Calculated properties

Nb5Pd2V5 (Pmmm), 1 + 1 superlattice by r2SCAN meta-GGA → mean distance from Nb to its 8 nearest neighbours 2.721 Å